Simulation summary

NiCl2(10-14) with one added NiCl2 unit, reaction Ni(en)* + 2 Cl* → NiCl2(en)(g) (en = ethylenediamine) at the added Ni atom (originally bonded to 4 Cl), 1.44 nm² cell
functional: RPBE//r2SCAN+rVV10
remark: not checked against measurements
desorption energy of the etch product: 0.41 eV

the gas-phase protolysis Si(CH3)4 + CH3C(O)OH → Si(CH3)3(OC(CH3)(O)) + CH4
functional: PBE0-D3(BJ)//ωB97X-D3(BJ)
remark: the same calculation in ωB97M-V missed its lab check on activation energies
activation enthalpy at 298 K (from separated reactants, singlet path): 159.1 kJ/mol

V-Al compound VAl₃ (I4/mmm), D022 structure, in shear on (001) along [010], other stresses relaxed
functional: r2SCAN
distance between the V-Al neighbours that the load stretches most (at 0% shear strain): 2.782 Å
distance between the V-Al neighbours that the load stretches most (at 1.4% shear strain): 2.804 Å
distance between the V-Al neighbours that the load stretches most (at 3.5% shear strain): 2.840 Å
distance between the V-Al neighbours that the load stretches most (at 7% shear strain): 2.904 Å
distance between the V-Al neighbours that the load stretches most (at 10.5% shear strain): 2.975 Å
distance between the V-Al neighbours that the load stretches most (at 14% shear strain): 3.052 Å

bare Mo(110), surface Mo atom (bonded to 10 Mo, and to 2 F of the adsorbate; level with the adsorbate-free surface's top heavy atom; one of 2 alike) beside reacted SF4 (split into S (on Mo) and 4 × F (on Mo)), coverage 0.89 per nm²
functional: r2SCAN+rVV10
remark: other products may be lower
shortest bond length Mo-Mo: 2.61 Å
longest bond length Mo-Mo: 3.24 Å
shortest bond length Mo-F (to the adsorbate): 2.28 Å
longest bond length Mo-F (to the adsorbate): 2.29 Å

α-quartz GeO₂, substitutional aluminum on the germanium site (Al_{Ge}), charge 0, spin 1/2, about C1 symmetry, nucleus: Ge with 4 O at 1.72 to 1.82 Å, 1.82 Å from the atom with the most spin
functional: HSE06
remark: HSE06, which gave the structure, may spread the hole too far
quadrupole coupling eQVzz/h of ⁷³Ge: -38.4 MHz
field-gradient asymmetry η: 0.34
net spin on the atom (in its Voronoi cell): -0.008 electrons
net s spin on the atom (in its PAW sphere): -0.005 electrons
net p spin on the atom (in its PAW sphere): -0.013 electrons
net d spin on the atom (in its PAW sphere): 0.003 electrons

individual cobalt adatom on a two-monolayer pseudomorphic molybdenum film on Ta(110)
functional: r2SCAN+rVV10
remark: this method missed its lab check on metal adatoms; the added element's arrangement is assumed
adsorption energy from the free atom (negative if bound): -4.096 eV

(101) surface of α-cristobalite SiO₂ with 4.9 Q³ silanols per nm², reaction O-H* + In(acac)3 → O-In(acac)2* + Hacac (first ligand exchange), 1.63 nm² cell
functional: r2SCAN+rVV10
zero-point correction to the activation barrier (from the adsorbed state): -0.11 eV
zero-point correction to the transition-state energy (relative to the separated reactants): -0.10 eV
zero-point correction to the adsorption energy before reaction: 0.01 eV
zero-point correction to the reaction energy (from the separated reactants to the separated products): 0.00 eV

aqueous reaction CH3C(O)OOH + H16Ge10O2 (SMILES [OH][Ge]1([OH])[GeH]2[GeH2][GeH]3[GeH2][GeH]([GeH2]2)[GeH2][GeH]1[GeH2]3) → CH3COOH + H16Ge10O3 (SMILES [OH][Ge]1([OH])[O][GeH]2[GeH2][GeH]3[GeH2][GeH]([GeH2]2)[GeH2][GeH]1[GeH2]3), undissociated molecules at 1 mol/L in pure water, no explicit solvent
functional: r2SCAN-D4/SMD//B3LYP-D4
remark: checked against only a few measurements
Gibbs energy of reaction at 25 °C: -352.4 kJ/mol

amorphous HfO2 with 6.7 F per nm², surface F atom (bonded to Hf; accepting an H bond from O; 1.6 Å below the adsorbate-free surface's top heavy atom) beside intact adsorbed EtOH, coverage 0.84 per nm²
functional: r2SCAN on r2SCAN+rVV10 geometries
remark: one small patch, and a learned potential made the glass; the surface is metastable, as it has a lower form; a bond of the surface opens
Bader charge of F (ground state): -0.76 e
Bader charge of F (with the core hole, counting its charge): 0.01 e

interphase-boundary diffusion of Hf along coincidence-matched Rh(111)/O-terminated α-quartz SiO₂(0001), matched at 13:4 surface cells, rotated by 13.9°, SiO2 strained by -1.5% and -1.5%
functional: r2SCAN
remark: this method missed its lab check; an idealized interface; metastable, as the host can rebuild around the defect
migration barrier of the pair of substitutional Hf and a vacancy on Rh sites (along [-101]): 2.20 eV
migration barrier of the pair of substitutional Hf and a vacancy on Rh sites (along [1-21]): 2.20 eV
migration barrier of the Hf interstitial or interstitialcy (along [-101]): 2.17 eV
migration barrier of the Hf interstitial or interstitialcy (along [1-21]): 2.17 eV

Ru (P63/mmc), randomly placed Sn atoms on Ru sites, 3.1 per 100 lattice sites, atoms at rest, averaged over directions
functional: PBEsol + Kubo-Greenwood
residual resistivity: 24.7 μΩ cm
residual resistivity per defect concentration: 7.9 μΩ cm per % of sites

aluminum nitride AlN, substitutional molybdenum on the aluminum site (Mo_{Al}), charge +2, spin 1/2, about Cs symmetry, nucleus: Al with 4 N at 1.87 to 1.96 Å, 3.2 Å from the atom with the most spin, mean of 2 alike
functional: r2SCAN on HSE06 geometries
quadrupole coupling eQVzz/h of ²⁷Al: 6.70 MHz
net spin on the atom (in its Voronoi cell): 0.009 electrons

amorphous In-Ga-Zn oxide (In:Ga:Zn = 1:4:1), Ga atom (bonded to 4 O; 3.86 Å from the defect) at interstitial H (charge -1; as a hydroxyl; nearest metals Ga at 2.5 Å, In at 2.7 Å, In at 2.8 Å, In at 3.2 Å and Ga at 3.2 Å)
functional: r2SCAN
remark: such values missed their lab check; a learned potential made the glass; metals trap two of the electrons, and in HSE06 such forms are almost never as stable as charge +1
quadrupole coupling C_Q of ⁷¹Ga: 13.8 MHz
field-gradient asymmetry η: 0.66

amorphous GaZnO_x (Ga/Zn = 1/1), O atom (neighbours Ga at 1.85 Å (which has 4 O), Ga at 1.89 Å (4 O), Ga at 1.98 Å (3 O); 3.07 Å from the defect) at an O vacancy (charge 0; the missing O was bonded to 1 Ga and 3 Zn; nearest metals Zn at 1.6 Å, Ga at 1.6 Å, Zn at 1.8 Å, Ga at 3.0 Å and Zn at 3.0 Å), 1 eV broadening, energy scale calibrated to ZnO's measured peak
functional: r2SCAN with a full core hole
remark: such values missed their lab check; a learned potential made the glass
onset of the O K-edge absorption (where the cross-section reaches 0.25 Mb): 532.68 eV
centroid of the O K-edge absorption (over 528 to 548 eV): 538.68 eV
peak energy of the O K-edge absorption (1st of 2 peaks): 535.5 eV
peak energy of the O K-edge absorption (2nd of 2 peaks): 537.5 eV

Ti (P6₃/mmc), free-standing (0001) nanofilm (thickness 0.23 nm), 1 atomic layer
functional: r2SCAN
remark: this method missed its lab check on elements' work functions; magnetic here, unlike the bulk, perhaps spuriously
work function: 4.10 eV

Si, complex of a substitutional tin atom and a substitutional platinum atom (Sn_{Si}–Pt_{Si}), charge -1, spin 1/2, about C1 symmetry, nucleus: Si with 4 Si at 2.36 to 2.37 Å, 3.83 Å from the atom with the most spin, mean of 2 alike
functional: DD-PBE0 on HSE06 geometries
remark: sensitive to the k-mesh
net spin on the atom (in its Voronoi cell): 0.034 electrons

hexagonal La2O3 (P-3m1), Bi on La's site, net spin 0 μB at charge +2 and 1 μB at charge +1
functional: HSE06
remark: one charge is never the lowest (negative U)
transition level above valence band (+2/+1): 1.92 eV
transition level below conduction band (+2/+1): 3.32 eV

elementary step MoN(PF₃)₃* → Mo(PF₃)₃* + N* over Mo/N-terminated β-Mo₂N(001)
functional: harmonic transition-state theory on rev-vdW-DF2
remark: this method missed its lab check on barriers; the program warned about an electronic state
log10 of the forward rate constant in s⁻¹ (200 °C): 11.5
log10 of the forward rate constant in s⁻¹ (300 °C): 11.8
log10 of the forward rate constant in s⁻¹ (400 °C): 12.0

InGaZnO₄ in a low-density amorphous state at 5.24 g/cm³, O atom (bonded to 1 In, 1 Ga and 2 Zn; 3.76 Å from the defect) at an O vacancy holding one H (charge -1; as H on metal; the missing O was bonded to 1 In, 1 Ga and 1 Zn; nearest metals Ga at 1.5 Å, Zn at 1.7 Å, In at 2.3 Å, Zn at 3.0 Å and Zn at 3.3 Å)
functional: r2SCAN
remark: such values missed their lab check; a learned potential made the glass; it may ionize in a larger cell; metals trap two of the electrons, and in HSE06 such forms are almost never as stable as charge +1
quadrupole coupling C_Q of ¹⁷O: -3.03 MHz
field-gradient asymmetry η: 0.73

amorphous Ga-Zn oxide (Ga:Zn = 1:2), O atom (bonded to 1 Ga and 3 Zn at 1.84 to 2.14 Å), defect-free, quenched sample 7
functional: r2SCAN with semicore states
remark: such values missed their lab check; a learned potential made the glass; the sign means little, as η is near 1
quadrupole coupling C_Q of ¹⁷O: 3.81 MHz

Hf₀.₅Zr₀.₅O₂:(La,V) in the polar Pca2₁ phase, on 9.38% and 9.38% of cation sites respectively, stress-free, one quasi-random Hf13Zr13La3V3O64 cell, single domain, axis 1 the long one and 3 along the polarization as counted from fluorite
functional: r2SCAN+rVV10
remark: not checked against measurements; the polar phase is strongly distorted; uncertain, as one strain is very soft
piezoelectric constant d31: -28.9 pm/V
piezoelectric constant d32: -1.6 pm/V
piezoelectric constant d15: -26.8 pm/V
piezoelectric constant d24: 13.7 pm/V

hafnium zirconium oxide HfZrO₄ (Pc), complex of substitutional yttrium on the hafnium site and substitutional strontium on the hafnium site (Y_{Hf}–Sr_{Hf}), polar orthorhombic phase, Hf and Zr in alternate (001) planes, charge 0, spin 1/2, about C1 symmetry
functional: r2SCAN on HSE06 geometries
remark: a lower, rearranged state exists
net spin on all the Hf atoms: -0.01 electrons
net spin on all the O atoms: 1.04 electrons
net spin on all the Sr atoms: 0.00 electrons
net spin on all the Y atoms: 0.00 electrons
net spin on all the Zr atoms: -0.03 electrons

hydroxylated anatase TiO₂(001) slab with 4.7 terminally bound OH per nm² of surface, C atom (bonded to H, C and N; 1.2 Å above the adsorbate-free surface's top heavy atom) of intact adsorbed imidazole, coverage 0.78 per nm²
functional: r2SCAN ΔSCF on r2SCAN+rVV10 geometries
remark: the real surface's full reconstruction is left out
core-level C 1s binding energy (from the vacuum level of the adsorbate-free surface, calibrated to one measured line): 291.14 eV

InAlP2 (P-4m2), Ir on Al's site
functional: r2SCAN
Bader charge of the Ir atom (defect charge +2): -0.15 e
Bader charge of the Ir atom (defect charge +1): -0.12 e

amorphous multicomponent oxide with In, Ga and Zn cations in a mole ratio of 1:2:1, Ga atom (with a share of the trapped electrons; neighbours O at 1.86, 1.87 and 1.92 Å; nearest metal In at 2.64 Å; 1.7 Å from the defect) at an O vacancy (charge 0; the missing O was bonded to 1 In, 1 Ga and 1 Zn; nearest metals In at 1.3 Å, Ga at 1.7 Å, Zn at 3.2 Å, In at 3.4 Å and Zn at 3.5 Å)
functional: LAK ΔSCF on r2SCAN geometries
remark: not checked against measurements; a learned potential made the glass; includes a lasting rearrangement of the glass
core-level Ga 2p binding-energy shift (relative to its element's mean in the defect-free film): 0.08 eV

clean (100) surface of copper, Hf atom (bonded to 4 Cl, and to 5 Cu of the surface) of intact adsorbed HfCl4, coverage 0.99 per nm²
functional: r2SCAN on r2SCAN+rVV10 geometries
Bader charge of Hf (ground state): 2.08 e
Bader charge of Hf (with the core hole, counting its charge): 1.74 e
adsorbate's gain of Bader electrons with the core hole (which overstates the charge transfer): 1.15

gaseous (cyclopentadienyl)indium (InCp), C atom (bonded to H, 2 C and In; one of 5 alike), isolated molecule
functional: all-electron r2SCAN ΔSCF on r2SCAN+rVV10 geometries
remark: its lab check passed, but lacked some of these elements
core-level C 1s binding-energy shift (relative to C bonded to 4 H in gaseous CH4): -0.99 eV

amorphous Al₂O₃/amorphous InGaZn₄O₇ heterostructure, Mg on Zn's site with added H (charge +1; 2.2 Å into the amorphous InGaZn4O7 from the interface; nearest its centre are O at 1.7 Å, Zn at 2.2 Å and Mg at 2.2 Å) in a stack
functional: PBEsol on HSE06 geometries
remark: atoms' shifts narrowly missed their lab check; one small model of the interface
initial-state O 1s binding-energy shift caused by the defect (one atom 2.9 Å from the defect's centre): 0.35 eV
initial-state Zn 2p binding-energy shift caused by the defect (one atom 3.3 Å from the defect's centre): 0.24 eV
initial-state Zn 2p binding-energy shift caused by the defect (one atom 3.4 Å from the defect's centre): 0.67 eV
initial-state O 1s binding-energy shift caused by the defect (one atom 3.9 Å from the defect's centre): -0.06 eV
initial-state O 1s binding-energy shift caused by the defect (one atom 4.0 Å from the defect's centre): -0.01 eV
initial-state O 1s binding-energy shift caused by the defect (one atom 4.2 Å from the defect's centre): 0.05 eV

AlAs:Si (F-43m, N_Si = 6.8×10²⁰ cm⁻³, 3.12% of As sites), periodic array of neutral dopants, at the undoped r2SCAN lattice, no spin-orbit coupling
functional: r2SCAN
remark: not checked against measurements
Fermi level below the valence band edge (undoped host with as many holes in rigid bands): 0.144 eV
density of states at the Fermi level (undoped host with as many holes in rigid bands): 7e+21 per eV per cm³

amorphous InZnO_x (In/Zn = 5/1), O atom (bonded to 3 In and 1 Zn; to 4 In without the defect; 3.76 Å from the defect) at interstitial H (charge -1; as a hydroxyl; nearest metals Zn at 2.4 Å, In at 2.6 Å, In at 2.6 Å, In at 2.7 Å and In at 2.9 Å)
functional: r2SCAN
remark: such values missed their lab check; a learned potential made the glass; metals trap two of the electrons, and in HSE06 such forms are almost never as stable as charge +1; includes a lasting rearrangement of the glass
quadrupole coupling C_Q of ¹⁷O: -3.62 MHz
field-gradient asymmetry η: 0.71

homogeneous gas-phase addition reaction W((CH₃)₃CN)2(N(CH₃)₂)2 + N₂H₄ → W((CH₃)₃CNH)((CH₃)₃CN)(N(CH₃)₂)2(NH₂NH)
functional: PBE0-D3(BJ)//ωB97X-D3(BJ)
remark: not checked against measurements
activation enthalpy at 298 K (from separated reactants, singlet path): 71.1 kJ/mol

*CH₃NH → *CH₂NH + *H on the Al/Ru-terminated RuAl(110) facet
functional: r2SCAN+rVV10//rev-vdW-DF2
remark: the same calculation in rev-vdW-DF2 missed its lab check; the slab's lower magnetic state isn't used
activation barrier from the adsorbed reactant: 0.47 eV